First-principles data

We ran r2SCAN+SOC on holes in Au₂PtF₆ (space group #14) (remark: The undoped crystal's own electrons and holes change the coefficient by 10 μV/K or more up to 10¹⁹ per cm³ at 600 K and up to 10²⁰ at 900 K, and the second set's often at heavier doping and lower temperature too. Those values hang on the gap, and on giving electrons and holes the same relaxation time. r2SCAN usually makes a gap too narrow. HSE06 gives these bands a gap of 1.52 eV) and found that its thermopower at 300 K for a doping level of 1e+18 cm⁻³ is 678 μV K⁻¹, its thermopower at 300 K for a doping level of 1e+19 cm⁻³ is 480 μV K⁻¹, its thermopower at 300 K for a doping level of 1e+20 cm⁻³ is 288 μV K⁻¹ and its thermopower at 300 K for a doping level of 1e+21 cm⁻³ is 127 μV K⁻¹.
We ran r²SCAN on InNaSi₂O₆ (space group #15) and found that its mean phonon frequency ⟨ω⟩ for Na atoms is 180 cm⁻¹, its mean phonon frequency ⟨ω⟩ for In atoms is 182 cm⁻¹, its mean phonon frequency ⟨ω⟩ for Si atoms is 588 cm⁻¹ and its mean phonon frequency ⟨ω⟩ for O atoms is 506 cm⁻¹.
When conduction electrons in TaRhCa₂O₆ (space group #14) is calculated with r2SCAN+SOC, the thermopower at 300 K for a doping level of 1e+18 cm⁻³ is -604 μV K⁻¹, the thermopower at 300 K for a doping level of 1e+19 cm⁻³ is -410 μV K⁻¹, the thermopower at 300 K for a doping level of 1e+20 cm⁻³ is -236 μV K⁻¹ and the thermopower at 300 K for a doping level of 1e+21 cm⁻³ is -76 μV K⁻¹.
When CuC₁₀N₃H₉Cl₂ (space group #5) is calculated with r2SCAN+rVV10 (remark: without LO-TO splitting), the highest-frequency Γ mode without LO–TO splitting is 3425 cm⁻¹.